1. 4H-SiC (P63mc), complex formed by a missing silicon atom and substitutional phosphorus on the silicon site, 4H polytype, charge -2, spin 1/2, on the hexagonal site of Si and the quasi-cubic site of Si, about C1 symmetry, nucleus: Si with 4 C at 1.83 to 1.91 Å, 1.83 Å from the atom with the most spin, the higher in isotropic coupling's size of 2 such: HSE06 (remark: the isotropic part lacks core polarization) ²⁹Si HFC A_xx (principal value of smallest magnitude) 28.5 MHz, median-magnitude eigenvalue of A(²⁹Si) 30.8 MHz, largest-magnitude principal component of A(²⁹Si) 33.1 MHz
2. c-Si, complex formed by an interstitial oxygen atom and a substitutional gold atom, charge 0, spin 1/2, about Cs symmetry, nucleus: Si with 4 Si at 2.33 to 2.36 Å, 4.72 Å from the atom with the most spin, mean of 2 alike: HSE06 (remark: the isotropic part lacks core polarization) ²⁹Si HFC A_xx (principal value of smallest magnitude) -7.50 MHz, median-magnitude eigenvalue of A(²⁹Si) -7.58 MHz, largest-magnitude principal component of A(²⁹Si) -14.8 MHz